At the PBEsol+D3 level, Li2BaS2 (I4/mmm) shows a formation energy of -1.86 eV/atom.

According to rVV10, Tl₃GaO₄Cl₄ (Fmm2) has a formation energy of -1.00 eV/atom.

At the DFT-HSE06 level, TiNi6In (P4/mmm) (remark: doubtful: it includes the strain energy of another functional's geometry) shows a formation energy of -0.24 eV/atom.

At the MACE-MPA-0 (machine-learned potential) level, FeSi2 (Fm-3m) (remark: without LO-TO splitting) shows a highest zone-center phonon of 276 cm-1.